r2SCAN run on EuTaO₂N in P4/mbm finished: formation energy per atom = -2.64 eV atom⁻¹
r2SCAN+D4 run on SbAs₃TeS₅ in P2₁ finished: V/N = 26.5 A^3/atom
DD-RSH-CAM run on nitrogen dioxide in R3m finished: calculated band-gap energy = 4.49 eV
r2SCAN+U run on FeVO(PO₄) in P1̄ finished: density = 3.98 g cm⁻³, formation energy ΔEcp relative to the most competing phases = 20 meV/atom
r2SCANh run on Mg4TiSiO8 in P21/m finished: formation energy per atom = -3.10 eV atom⁻¹
r2SCAN+U run on Al₇CrO₁₀(OH)₄ in P1 finished: incompressibility = 209 GPa
r2SCAN run on cesium niobate in Pbcm finished: density = 4.33 g cm⁻³, formation energy ΔEcp relative to the most competing phases = 108 meV/atom, E_coh per atom = 5.75 eV atom⁻¹
r2SCAN+D4 run on BiAu₃S₃ in R3c finished: density = 9.35 g cm⁻³, formation energy ΔEcp relative to the most competing phases = 11 meV/atom
r2SCAN run on YCrB₄ in Cmmm, no spin finished: density = 5.24 g cm⁻³, E_coh per atom = 6.05 eV atom⁻¹, N(EF) = 0.06 per eV per atom [experimental value: YCrB4 (YCrB4 type, Pbam): density 5.14 g/cm³]
r2SCAN run on Na₅BiO₅ in C2/m finished: formation energy per atom = -1.51 eV atom⁻¹
r2SCAN run on Ce₃Ga₂B₁₂ in I4/mmm (remark: the magnetic order is undecided) finished: net magnetic moment μ = 0.00 μB per atom
r2SCAN run on Na₂Ca₂(O₂)₃ in I2₁3 finished: formation energy per atom = -1.57 eV atom⁻¹
r2SCAN run on In₂CrS₄ in I4₁/amd finished: calculated band-gap energy = 0.00 eV
r2SCAN run on MgMnTe₂ in P4/nmm finished: largest atomic magnetic moment = 4.11 μB, saturation magnetization = 0.00 T, ferromagnetic stabilization energy relative to the lowest competing magnetic order = -443 meV per magnetic atom
PBE run on zinc fluoride in I4̄2d finished: calculated band-gap energy = 4.23 eV [experimental value: ZnF2 (P42/mnm): band gap 7.0 eV]
PBE run on Na₃LuBr₆ in P2₁/c finished: density = 3.95 g cm⁻³, formation energy ΔEcp relative to the most competing phases = 16 meV/atom, E_coh per atom = 3.25 eV atom⁻¹